NiTi(PO4)2 (P21/m), element: Li
functional: the filling of voids (a learned potential's choice of filling)
lithium atoms accommodated per host formula unit: 0.5

vanadia (No. 85), element: Li
functional: the filling of voids (r2SCAN)
lithium atoms accommodated per host formula unit: 1

GeV2O6 (No. 2)
functional: the filling of voids (a learned potential's choice of filling)
lithium atoms accommodated per host formula unit: 1

PtMo2O8 (Pnnm), element: Li
functional: the filling of voids (r2SCAN)
lithium atoms accommodated per host formula unit: 2